Calculated properties

PBEsol+DMFT gives the point defect Va(Sc)× in ScFeGe (P4/nmm) (24-site supercell) a maximum dynamically screened moment of a d shell in the paramagnetic state of 1.923 μB and a maximum instantaneous local moment of a d shell of 2.395 μB.